Calculated properties

| compound | symmetry | system | theory | remark | result |
|---|---|---|---|---|---|
| wurtzite GaN doped with 41.7% Sc on the cation sites | - | (0001) film at -1% biaxial strain, one quasi-random Ga28Sc20N48 cell | r2SCAN+rVV10 | - | volume per cation 24.73 Å3; axial ratio 1.590; average internal structural parameter u 0.3844; mean of the two in-plane normal stresses (positive in tension) -2.6 GPa |
| 4H-SiC | - | Ti interstitial (Ti_{i}), 4H polytype, charge +2, spin 1, about C3v symmetry, nucleus: Si with 4 C at 1.84 to 1.97 Å and 1 Ti at 2.52 Å, 2.52 Å from the atom with the most spin, mean of 3 alike | DD-PBE0 on HSE06 geometries | the isotropic part lacks core polarization | ²⁹Si isotropic hyperfine coupling constant 8.17 MHz; anisotropic ²⁹Si hyperfine constant b (A∥ = a + 2b) 0.24 MHz |
| rutile TiO2 | P4_2/mnm, No. 136 | Na interstitial (Na_{i}) | r2SCAN | - | r_min(Na–O), charge state q = +1 1.98 angstrom; r_min(Na–O), charge state q = 0 1.98 angstrom |
| electron-induced cleavage of a free HfCl3(NH3) molecule into neutral HfCl3, the NH3⁺ fragment ion and 2 outgoing electrons | - | - | PBE0-D3(BJ)//ωB97X-D3(BJ) | not checked against measurements | 0 K thermochemical threshold energy 11.03 eV |
| Al/Ni-terminated NiAl(110) with adsorbed AlHF2 | - | - | r2SCAN+rVV10//rev-vdW-DF2 | the same calculation in rev-vdW-DF2 missed its lab check on binding energies | Gibbs free energy change on adsorption (harmonic) at 200 °C and 10 Pa -1.04 eV; Gibbs free energy change on adsorption (harmonic) at 300 °C and 10 Pa -0.78 eV; Gibbs free energy change on adsorption (harmonic) at 400 °C and 10 Pa -0.53 eV |
| H-covered Al(100) at a coverage of 6.3 H atoms/nm², starting from the clean surface | - | reaction H(g) → H(surface), 1.27 nm² cell | RPBE//r2SCAN+rVV10 | r2SCAN+rVV10 missed its lab check | average ΔE of reaction over the coverage range from zero to the present coverage -2.14 eV |
| wurtzite GaN co-doped with Li (12.5% of cation sites) and Ti (25% of cation sites) | - | stress-free, one quasi-random Ga30Ti12Li6N48 cell | r2SCAN | the same calculation in r2SCAN+rVV10 missed its lab check | high-frequency dielectric constant perpendicular to the c axis 6.07; out-of-plane optical dielectric constant (parallel to c) 6.42 |
| InP (F-43m) with Bi on 6.25% of the P sites (1.2×10²¹ cm⁻³) | - | periodic array of neutral dopants, at the undoped r2SCAN+rVV10 lattice, no spin-orbit coupling | HSE06 on r2SCAN geometries | not checked against measurements | Ω_cell × rms electron–dopant matrix element Mkk′ for k and k′ 1.07 Å⁻¹ apart at 0.81 eV from the band edge 28 eV Å³ |
| CoSi | P2_13, No. 198 | suspended (100)-oriented film, 1.1 nm in thickness,, 20 atomic layers, both faces Co/Si-terminated and cut 0.87 Å above the next Co/Si layer | r2SCAN | magnetic here, unlike the bulk, perhaps spuriously | relaxed interlayer spacing d_1,2 (layers numbered from the top, negative as they have exchanged places) -0.022 angstrom; relaxed interlayer spacing d_2,3 (layers numbered from the top) 0.614 angstrom; relaxed interlayer spacing d_3,4 (layers numbered from the top) 0.258 angstrom |
| As-doped 2H-MoSe2 (P63/mmc) with 1.56% of Se sites substituted (5.0×10²⁰ cm⁻³) | - | bulk layered crystal, periodic array of neutral dopants, at the undoped r2SCAN+rVV10 lattice, no spin-orbit coupling | LAK on r2SCAN+rVV10 geometries | not checked against measurements | VBM shift upon doping, with host-core alignment 0.062 eV; retained spectral weight at the valence band maximum (VBM) 96 %; proportion of the VBM wavefunction residing on As 2.0 %; doping-induced conduction band edge shift (aligned at the host cores) 0.021 eV; remaining spectral weight at the bottom of the conduction band 99 %; As character at the bottom of the conduction band 0.2 % |
| isolated neutral F–W atom pair | - | lowest electronic state found, head-on collision, by centre-of-mass energy | scalar-relativistic ωB97M-V | not checked against measurements; lacks spin-orbit coupling, which matters here | distance of closest approach r0 at E = 1 eV 1.411 angstrom; distance of closest approach r0 at E = 3 eV 1.366 angstrom; distance of closest approach r0 at E = 10 eV 1.260 angstrom; distance of closest approach r0 at E = 30 eV 1.105 angstrom; distance of closest approach r0 at E = 100 eV 0.891 angstrom |
| amorphous Si3N4 with 4.3 NH2 and 4.3 NH per nm² | - | reaction N-H* + Ru(EtCp)2 → N-Ru(EtCp)* + EtCpH (Ru(EtCp)2 = bis(ethylcyclopentadienyl)ruthenium) at a full inhibitor layer of trichloro(propyl)silane (bound by Si(nPr)Cl3 + H* → SiC3H7Cl2* + HCl; 2.6 per nm²), 1.16 nm² cell, gas at 10 Pa | transition-state theory on ωB97M-V//r2SCAN+rVV10 | not checked against measurements; a higher saddle may lie on the way; its edge-sharing tetrahedra may be unusually reactive; one patch of a glass that a learned potential made; the slab has a lower form; with estimated vibrations | Arrhenius activation energy for reaction from the adsorbed state (250 °C) 4.58 eV; base-10 logarithm of the unimolecular rate constant from the adsorbed state in s⁻¹ at 250 °C -31.2; log10 of the back-reaction rate constant in s⁻¹ at 250 °C 0.6; log10 γ (γ = reaction probability per collision) at 250 °C -40.7 |
| Me2NH on bare Cu(100) | - | coverage 0.99 per nm², intact | r2SCAN+rVV10 | - | net charge of the adsorbed species by Bader partitioning 0.06 e; adsorbate-induced work-function shift, Δφ -0.97 eV |
| aqueous cleavage of the Si-O bond of SiH-O at a corner of the cage Si4O6, whose other corners bear H (a cluster model of hydrogen silsesquioxane) by OH⁻ | - | 3 further explicit waters, etchant at 1 mol/L, associative path | ωB97M-V/SMD//B3LYP-D4 | this method missed its lab check | free energy of the pre-reaction complex with respect to the isolated reactants at 25 °C 40.0 kJ/mol; G(first intermediate, adduct) − G(separated reactants) at 25 °C 32.3 kJ/mol; ΔG of the second intermediate vs. separated reactants (adduct, 25 °C) -33.0 kJ/mol; TS3 free energy vs. free reactants (Si-O bond rupture, 25 °C) -25.6 kJ/mol; Gibbs free energy change from the separated reactants to the product complex at 25 °C -90.1 kJ/mol |
| OH-terminated amorphous Ta2O5 (4.7 OH nm⁻²) | - | tricarbonyl(trimethylenemethane)ruthenium adsorbed on a full inhibitor layer of aniline (bound by aniline + OH* → C6H6N* + H2O; 3.9 per nm²), less one molecule per cell,, 1.27 nm² cell, gas at 10 Pa | transition-state theory on r2SCAN+rVV10 | not checked against measurements; one patch of a glass that a learned potential made; the slab has a lower form; with estimated vibrations | log10 of the fractional coverage of physisorbed or chemisorbed intact molecules in equilibrium with the gas at 250 °C, not counting reactions -8.4 |
| monoclinic HfO2 | P2_1/c, No. 14 | Ta interstitial (Ta_{i}), net spin 0 μB at charge +3 and 1 μB at charge +2 | DD-r2SCAN | the spin is unsure | configuration-coordinate difference ΔQ between the q = +3 and q = +2 equilibrium geometries 2.82 amu^½ Å; maximum ionic displacement between the +3 and +2 charge states 0.17 angstrom |
| amorphous indium gallium zinc oxide with an atomic ratio of In:Ga:Zn = 2:1:2 | - | Zn atom (bonded to 5 O at 1.93 to 2.29 Å), defect-free, quenched sample 4 | HSE06 on r2SCAN geometries | such values missed their lab check; a learned potential made the glass | C_Q(⁶⁷Zn) 20.4 MHz |
| gas-phase reaction SiCl3(NEt2) → SiCl2(NEt2) + Cl | - | - | a collision-limit estimate on ωB97M(2)//PBE0-D3(BJ) | not checked against measurements | upper-limit estimate of log10(k∞ / s⁻¹) at T = 200 °C -34.0; upper-limit estimate of log10(k∞ / s⁻¹) at T = 300 °C -25.0; upper-limit estimate of log10(k∞ / s⁻¹) at T = 400 °C -18.7 |
| B2 RuSi | - | r2SCAN structure | r2SCAN | - | ρ₀λ product (constant mean free path approximation) 17.6 ×10⁻¹⁶ Ω m² |
| Zr2Cd | I4/mmm, No. 139 | r2SCAN structure | LAK | - | ballistic-limit conductance per cross-sectional area, current crossing the (001) plane 0.411 ×10¹⁵ S/m²; ballistic-limit conductance per cross-sectional area, current crossing the (100) plane 0.559 ×10¹⁵ S/m²; ballistic-limit conductance per cross-sectional area, current crossing the (110) plane 0.600 ×10¹⁵ S/m²; ballistic-limit conductance per cross-sectional area, current crossing the (101) plane 0.558 ×10¹⁵ S/m²; ballistic-limit conductance per cross-sectional area, current crossing the (111) plane 0.600 ×10¹⁵ S/m² |
| amorphous InGaZnO4 of low density (5.24 g/cm³) | - | O atom (bonded to 1 In, 2 Ga and 1 Zn; 2.80 Å from the defect) at an O vacancy (charge 0; the missing O was bonded to 1 In and 2 Zn; nearest metals In at 1.7 Å, Zn at 1.7 Å, Zn at 2.9 Å, Ga at 3.1 Å and Ga at 3.3 Å) | r2SCAN | not checked against measurements; a learned potential made the glass; with the core hole its sign may differ | initial-state O 1s core-level shift (CLS) from the mean O binding energy in the defect-free film 0.99 eV; initial-state O 1s core-level binding energy shift relative to the same atom in the defect-free structure 0.12 eV |
| C | Fd-3m | W on C's site, charge +1, 1 unpaired electron | r2SCAN + T-matrix | not checked against measurements; leaves out scattering by the defect's spin or reorientation; rough, as its electronic state depends on the k-points; the force constants are rough | phonon frequency at the scattering resonance 3.7 THz |
| (11-21) twin boundary in WC-type WC | - | - | r2SCAN | - | minimum C–C separation 2.44 angstrom; shortest C–W interatomic distance 2.09 angstrom; minimum W–W separation 2.81 angstrom |
| amorphous In-Ga oxide (In:Ga = 2:1) | - | O atom (bonded to 4 In; 3.92 Å from the defect) at an O vacancy holding one H (charge +1; as H on metal; the missing O was bonded to 2 In and 1 Ga; nearest metals In at 2.0 Å, In at 2.1 Å, Ga at 2.8 Å, In at 3.1 Å and Ga at 3.2 Å) | HSE06 on r2SCAN geometries | such values missed their lab check; a learned potential made the glass; includes a lasting rearrangement of the glass; the sign means little, as η is near 1 | C_Q(¹⁷O) -3.04 MHz |
| V_O in a stack of (010) m-HfO2 between (001) TiN electrodes | - | 9.5 Å from the electrode's outer plane at interface 1, in the monoclinic HfO2, at a site bonded to 4 Hf, 9.4×10¹³ per cm² | r2SCAN | one site in one model; not checked against measurements | defect formation energy at the electrode Fermi level, referenced to O2 molecules 6.76 eV; scavenging energy to move this site's O into the electrode (negative if favourable), on an inner site of the electrode's N, which is pushed towards the interface or into it 6.85 eV; ΔE_scav for O from this site into a N vacancy already present in the electrode (< 0 favourable) 2.19 eV; energy to move O from this site to the nearer interface (negative if favorable) 0.64 eV |
| the transition state of the gas-phase ligand exchange MoOCl3 + SiH(CH3)3 → MoH(O)Cl2 + SiCl(CH3)3 | - | doublet path | ωB97X-D3(BJ) | - | d(Mo–Cl) of the breaking bond 2.38 angstrom; Mayer bond order for the Mo-Cl bond being cleaved 0.70; d(Si–H) of the breaking bond 1.76 angstrom; Mayer bond order for the Si-H bond being cleaved 0.32; r(Mo–H) for the bond being formed 1.74 angstrom; Mayer bond order (MBO) of the Mo–H bond being formed 0.57 |
| PtSi | Pnma, No. 62 | Pt-on-Si antisite (PtSi) | PBEsol + dilute-defect thermodynamics | not checked against measurements; the crystal distorts easily, so it may depend on the cell | E_f,eff (low T, stoichiometric composition) 1.48 eV |
| wurtzite CoO(0001) with 5.7 bridging OH per nm² (a model of cobalt's native oxide) | - | reaction OH* + H2 → H* + H2O, 1.40 nm² cell, gas at 10 Pa | transition-state theory on rev-vdW-DF2//r2SCAN+rVV10 | r2SCAN+rVV10 missed its lab check on barriers; this method nearly closes the oxide's gap; with estimated vibrations | log10 of the net turnover frequency in s⁻¹ at 150 °C, neglecting competing reactions -5.4; log10 of the net turnover frequency in s⁻¹ at 250 °C, neglecting competing reactions -3.2; log10 of the net turnover frequency in s⁻¹ at 350 °C, neglecting competing reactions -1.7; log10 of the net turnover frequency in s⁻¹ at 450 °C, neglecting competing reactions -0.7 |
| amorphous SiO2 with a surface OH density of 4.1 nm⁻² | - | Al atom (bonded to 2 C and Cl, and to O of the surface) of intact adsorbed AlMe2Cl, coverage 0.69 per nm² | PBEsol ΔSCF on r2SCAN+rVV10 geometries | not checked against measurements; one small patch, and a learned potential made the glass; the surface is metastable, as it has a lower form | Al 2p3/2 XPS chemical shift vs. gas-phase Al(CH3)2Cl (its Al bonded to 2 C and Cl) -1.65 eV |
| non-polar orthorhombic (Pbcn) HfO2 with Al on 12.5% of the cation sites and Ta on 12.5% of the cation sites | - | stress-free, one quasi-random Hf24Al4Ta4O64 cell | r2SCAN+rVV10 | - | mean Bader charge on Al atoms 2.60 e; mean Bader charge on Hf atoms 2.73 e; mean Bader charge on Ta atoms 3.04 e; mean Bader charge on O atoms -1.38 e |
| wurtzite AlN doped with 33.3% In on the cation sites | - | (0001) film at 0% biaxial strain, one quasi-random Al32In16N48 cell | r2SCAN | not checked against measurements | unit-cell edge length a 3.247 angstrom; lattice parameter c 5.234 angstrom |
| dissociative ionization of gaseous TeBr3 into TeBr2 + Br⁺ + 2 e⁻ by electron impact | - | - | PBE0-D3(BJ)//ωB97X-D3(BJ) | not checked against measurements | 0 K thermochemical threshold energy 13.05 eV |